With r2SCAN, we obtain for Ti3Pd2In2 (space group R-3m, rhombohedral) a resistivity–mean free path product along the worst axis of 30.1 ×10⁻¹⁶ Ω m² and a degree of transport spin polarisation of 6 %.
With r2SCAN, we obtain for Ta2Pd5Pt5 (space group C2/m, monoclinic) a resistivity–mean free path product along the worst axis of 24.2 ×10⁻¹⁶ Ω m².
With r2SCAN, we obtain for W2Al3Ge (space group P1) a resistivity–mean free path product along the worst axis of 42.8 ×10⁻¹⁶ Ω m².
With r2SCAN, we obtain for Ta4GeC2 (space group Cmcm, orthorhombic) a resistivity–mean free path product along the worst axis of 23.9 ×10⁻¹⁶ Ω m².
With r2SCAN, we obtain for BaIn(AsO4)2 (space group C2/m) a resistivity–mean free path product along the worst axis of 374 ×10⁻¹⁶ Ω m² and a degree of transport spin polarisation of -100 %.
With r²SCAN+rVV10, we obtain for BaPtBiAs (space group Cmcm, orthorhombic) a resistivity–mean free path product along the worst axis of 39.8 ×10⁻¹⁶ Ω m².
With r2SCAN, we obtain for SrYMg2Ni8 (space group R3m, rhombohedral) a resistivity–mean free path product along the worst axis of 18.4 ×10⁻¹⁶ Ω m² and a degree of transport spin polarisation of 13 %.
Calculations on LaPt2In2 (space group P2_1/m, monoclinic) with r2SCAN yield a resistivity–mean free path product along the worst axis of 80.0 ×10⁻¹⁶ Ω m².
With r2SCAN, we obtain for Y4RuRh (space group C2/c, monoclinic) a resistivity–mean free path product along the worst axis of 57.3 ×10⁻¹⁶ Ω m².
Calculations on Co3Ni2Pd2 (space group C2/m) with r2SCAN yield a resistivity–mean free path product along the worst axis of 10.7 ×10⁻¹⁶ Ω m² and a degree of transport spin polarisation of 60 %.
With r2SCAN, we obtain for YNiSn3 (space group I4mm) a resistivity–mean free path product along the worst axis of 44.1 ×10⁻¹⁶ Ω m².
Calculations on La10Ga3As3 (space group P-62m, hexagonal) with r2SCAN yield a resistivity–mean free path product along the worst axis of 42.8 ×10⁻¹⁶ Ω m² and a degree of transport spin polarisation of -11 %.
Calculations on TiAu2Zn6 (space group C2/m) with r2SCAN yield a resistivity–mean free path product along the worst axis of 14.9 ×10⁻¹⁶ Ω m².
Calculations on Mg2Pt9Sn (space group P4/mmm, tetragonal) with r2SCAN yield a resistivity–mean free path product along the worst axis of 18.7 ×10⁻¹⁶ Ω m².
Calculations on Sr2AuSi2 (space group C2/m, monoclinic) with r2SCAN yield a resistivity–mean free path product along the worst axis of 65.4 ×10⁻¹⁶ Ω m².
Calculations on NbW8 (space group I4/mmm, tetragonal) with r2SCAN yield a resistivity–mean free path product along the worst axis of 10.7 ×10⁻¹⁶ Ω m².